Q: What does r2SCAN+rVV10 give for NaBiIn$_4$S$_8$ in R3m?
A: The nearest-neighbour In–S distance is 2.51 angstrom, the nearest-neighbour Na–S distance is 2.57 angstrom and the nearest-neighbour Bi–S distance is 2.68 angstrom.

Q: What does r2SCAN+rVV10 give for Ba$_4$HfP$_4$ in P$\bar{4}$3n?
A: The volume per atom is 32.8 Å³/atom.

Task: estimate the r2SCAN result for SrAgZn$_3$ in Cmcm.
Answer: average volume of strontium atoms by Bader partitioning 19.7 Å³, average volume of silver atoms by Bader partitioning 25.6 Å³ and average volume of zinc atoms by Bader partitioning 19.7 Å³

Task: estimate the r2SCAN result for Pb2CoPuO8 in P2/m.
Answer: heat of formation -1.53 eV/atom

Task: estimate the r2SCAN result for V$_4$W$_3$Al in Pmmm.
Answer: heat of formation -0.13 eV/atom

Task: estimate the r2SCAN result for Sr$_3$Cd$_8$Ge$_4$ in I4/mmm.
Answer: electronic DOS at the Fermi energy 0.22 per eV per atom

Q: What does r2SCAN shifted to the HSE06 gap give for La3ScO6 in R-3?
A: The photon energy at which the direct absorption coefficient reaches 1 μm⁻¹ is 5.83 eV, the calculated absorption onset relative to the band gap is 0.19 eV, the photon energy at which the direct absorption coefficient reaches 10 μm⁻¹ is 6.01 eV, the coefficient of direct absorption for 589 nm light is 0.00 per μm and the ideal PCE at 0.5 μm absorber thickness (direct transitions only) is 0.0 %.

Q: What does r2SCAN give for Li$_6$ZnO$_4$ in P4$_2$/nmc?
A: The energy separation between the two highest valence bands is 0.02 eV.